Computed values

Crystal	Space group	Functional	Result
Mg8Pd2Cu	C2/m	DFT-r2SCAN	interband ε2 (0.5 eV) 111; interband ε2 (0.75 eV) 56; interband ε2 (1 eV) 34; interband ε2 (1.25 eV) 25; interband ε2 (1.5 eV) 18; interband ε2 (2 eV) 12
In5Pt2Y	Immm	DFT-r2SCAN	interband ε2 (3 eV) 14; interband ε2 (5 eV) 6.6
Ti3RuPd4	P4/mmm	DFT-r2SCAN	interband ε2 (3 eV) 28; interband ε2 (5 eV) 9.9
Ag2Mg4Y	Cmmm	DFT-r2SCAN	interband ε2 (3 eV) 7.4; interband ε2 (5 eV) 2.2
ZrHfP2S2	Imm2	DFT-r2SCAN	interband ε2 (0.5 eV) 16; interband ε2 (0.75 eV) 9.0; interband ε2 (1 eV) 6.8; interband ε2 (1.25 eV) 4.9; interband ε2 (1.5 eV) 4.1; interband ε2 (2 eV) 4.2
MoW2	Fmmm	DFT-r2SCAN	interband ε2 (3 eV) 24; interband ε2 (5 eV) 24
Y2Au2Pb	P42/mnm	DFT-r2SCAN	interband ε2 (3 eV) 11; interband ε2 (5 eV) 5.4
AlAu6Cu2	C2/m	DFT-r2SCAN	interband ε2 (3 eV) 8.1; interband ε2 (5 eV) 5.0
WNbTaTi	F-43m	DFT-r2SCAN	interband ε2 (0.5 eV) 133; interband ε2 (0.75 eV) 56; interband ε2 (1 eV) 25; interband ε2 (1.25 eV) 14; interband ε2 (1.5 eV) 13; interband ε2 (2 eV) 15
Co4YGe6	I-42m	DFT-r2SCAN	interband ε2 (3 eV) 19; interband ε2 (5 eV) 14
Sn3RuBa	I4mm	DFT-r2SCAN	interband ε2 (3 eV) 13; interband ε2 (5 eV) 7.7
ZnAg3Y	P2_1/m	DFT-r2SCAN	interband ε2 (3 eV) 5.5; interband ε2 (5 eV) 6.5